Simulation summary

Formula & Space group & Case & Functional & Remark & Relative energy vs. the C2/m ordering with 65% heteroatomic pairs [meV/atom] \\
\hline
WSeTe & P-3m1 & C2/m site ordering, fraction of unlike pairs = 10% & HSE06+D3(BJ) & doubtful: it includes the strain energy of another functional's geometry & 12.90 \\
WSeS (tungsten sulfoselenide) & C2/m & - & r²SCAN+D3(BJ) & - & 10.25 \\